Calculated properties

Formula; Space group; Case; Functional; Remark; Result
o-HfO2; No. 29; C–Ti complex (C_O–Ti_Hf), charge -1, spin 1/2, on the O site with 3 Hf at a mean 2.10 Å, about C1 symmetry, nucleus: O with 3 Hf at 2.04 to 2.14 Å, 2.73 Å from the atom with the most spin; HSE06; "this charge is never the stable one; the electron may be partly the host's own"; p contribution to the site's PAW-sphere spin magnetisation 0.029 electrons
alpha-Al2O3; R-3c; Mg on Al's site next to Si on Al's site, charge -1, spin 1/2, about C1 symmetry, nucleus: O with 1 Si at 1.73 Å and 3 Al at 1.89 to 2.09 Å, 1.73 Å from the atom with the most spin; DD-PBE0 on HSE06 geometries; "this charge is never the stable one; the sign means little, as η is near 1"; C_Q(¹⁷O) -2.86 MHz
Si3H8* scission to SiH3SiH2SiH2* + H* on Si-terminated PtSi (011) (axis convention b < a < c) precovered by 15.8 Si nm⁻²; -; surface cell area 1.58 nm²; harmonic transition-state theory on r2SCAN+rVV10//rev-vdW-DF2; "the same calculation in rev-vdW-DF2 missed its lab check on clean surfaces' barriers; the surface itself rearranges; the layer rearranges into a lower form than its reference; an adsorbed state may be short-lived; the search may have missed a lower arrangement of the layer"; log10 k_b (s⁻¹ per site, unit coverages) at 300 °C -5.3
zinc blende Al0.75Sc0.25N with P on 4.17% of the anion sites; -; stress-free, one quasi-random Al36Sc12P2N46 cell; r2SCAN; not checked against measurements; unit-cell parameter a 4.539 Å